r2SCAN+rVV10 with HSE06 band edges predicts that a film of P-62m SrAs(10-10) on Pn-3m Cu2O(110) has a valence offset (film less substrate) of 1.20 eV and a conduction offset (film less substrate) of -0.181 eV.
r2SCAN+rVV10 with HSE06 band edges gives a film of Fm-3m Cs2ZrCl6(111) on P6_3/mmc Li3P(0001) a valence offset (film less substrate) of -4.18 eV and a conduction offset (film less substrate) of -0.543 eV.
r2SCAN+rVV10 with HSE06 band edges predicts that a film of C2/c Nb2O5(001) on P6_3mc BeO(11-20) has a valence offset (film less substrate) of 0.228 eV and a conduction offset (film less substrate) of -5.26 eV.
r2SCAN+rVV10 with HSE06 band edges gives a film of P2_1/m ZrSe3(001) on P4/nmm SnO(001) a valence offset (film less substrate) of -0.769 eV and a conduction offset (film less substrate) of -0.0642 eV.
r2SCAN+rVV10 with HSE06 band edges gives a film of I-42m Ag2ZnSnS4(103) on I4_1/amd HfSiO4(101) a valence offset (film less substrate) of 2.80 eV and a conduction offset (film less substrate) of -3.16 eV.
r2SCAN+rVV10 with HSE06 band edges gives a film of F-43m InSb(110) on Pnma GdScO3(001) (remark: 4f levels left out) a valence offset (film less substrate) of 2.89 eV and a conduction offset (film less substrate) of -3.30 eV.
r2SCAN+rVV10 with HSE06 band edges predicts that a film of Pn-3m Ag2O(110) on Pm-3m SrTiO3(110) has a valence offset (film less substrate) of 1.33 eV and a conduction offset (film less substrate) of -0.975 eV.
r2SCAN+rVV10 with HSE06 band edges gives Pm-3m KMgF3(110) on I-42d CuGaS2(101) a valence offset (film less substrate) of -5.92 eV and a conduction offset (film less substrate) of 1.70 eV.
r2SCAN+rVV10 with HSE06 band edges gives a film of I-42d CdSiAs2(101) on Pbca PdSe2(001) a valence offset (film less substrate) of -0.149 eV.
r2SCAN+rVV10 with HSE06 band edges gives a film of Pnma SrHfO3(001) on Cmc2_1 BaMgF4(010) a valence offset (film less substrate) of 2.70 eV and a conduction offset (film less substrate) of -1.02 eV.
r2SCAN+rVV10 with HSE06 band edges gives a film of P6_3/mmc CaIn2P2(0001) on Fm-3m SrF2(111) a valence offset (film less substrate) of 5.29 eV and a conduction offset (film less substrate) of -2.64 eV.
r2SCAN+rVV10 with HSE06 band edges predicts that P4/nmm BaHBr(101) on Pnnm RuSb2(110), fit 2 has a valence offset (film less substrate) of -1.67 eV and a conduction offset (film less substrate) of 1.89 eV.
r2SCAN+rVV10 with HSE06 band edges predicts that a film of Fm-3m BaS(100) on Pnma GeS(100) has a valence offset (film less substrate) of -0.916 eV and a conduction offset (film less substrate) of 0.461 eV.
r2SCAN+rVV10 with HSE06 band edges gives a film of P6_3/mmc InGaO3(0001) on Fd-3m Ge(111), lattice match 2 a valence offset (film less substrate) of -3.39 eV and a conduction offset (film less substrate) of -0.765 eV.
r2SCAN+rVV10 with HSE06 band edges predicts that Fm-3m KBr(110) on F-43m GaAs(110) has a valence offset (film less substrate) of -2.47 eV and a conduction offset (film less substrate) of 1.74 eV.
r2SCAN+rVV10 with HSE06 band edges predicts that a film of P6_3/mmc MoTe2(0001) on I-42m Cu2ZnSiTe4(001) has a valence offset (film less substrate) of -0.748 eV and a conduction offset (film less substrate) of -0.417 eV.
r2SCAN+rVV10 with HSE06 band edges predicts that F-43m InSb(110) on Fm-3m BaO(100) has a valence offset (film less substrate) of 1.85 eV and a conduction offset (film less substrate) of -1.28 eV.
r2SCAN+rVV10 with HSE06 band edges predicts that a film of R3m BaTiO3(11-20) on P-3m1 BaMg2As2(0001) has a valence offset (film less substrate) of -3.38 eV and a conduction offset (film less substrate) of -1.29 eV.
r2SCAN+rVV10 with HSE06 band edges gives a film of Fm-3m CaO(100) on F-43m BN(110) a valence offset (film less substrate) of 2.60 eV and a conduction offset (film less substrate) of 2.12 eV.
r2SCAN+rVV10 with HSE06 band edges predicts that a film of Fd-3m Ge(110) on I4/mmm Ba2SnO4(001), lattice match 2 has a valence offset (film less substrate) of 3.31 eV and a conduction offset (film less substrate) of -0.441 eV.
r2SCAN+rVV10 with HSE06 band edges predicts that a film of P6_3/mmc Na3Sb(10-10) on C2/c Y2SiO5(11-1) has a valence offset (film less substrate) of 4.10 eV and a conduction offset (film less substrate) of -1.57 eV.
r2SCAN+rVV10 with HSE06 band edges predicts that a film of I4/mmm BaO2(110) on P-6m2 GaSe(0001), lattice match 2 has a valence offset (film less substrate) of 0.449 eV and a conduction offset (film less substrate) of 2.53 eV.
r2SCAN+rVV10 with HSE06 band edges gives a film of R-3m NaInSe2(10-14) on P31c Si3N4(10-10) a valence offset (film less substrate) of 0.430 eV and a conduction offset (film less substrate) of -3.93 eV.
r2SCAN+rVV10 with HSE06 band edges gives a film of P4_2/mnm TiO2(101) on Pbcn AlTaO4(001), lattice match 3 a valence offset (film less substrate) of 0.724 eV and a conduction offset (film less substrate) of -0.885 eV.